Simulation summary

r2SCAN with semicore states run on underdense amorphous InGaZnO4 of density 4.75 g/cm³, O atom (bonded to 2 In and 1 Ga at 1.86 to 2.14 Å), defect-free, quenched sample 8 (remark: such values missed their lab check; a learned potential made the glass) finished: NQCC C_Q for ¹⁷O = 4.75 MHz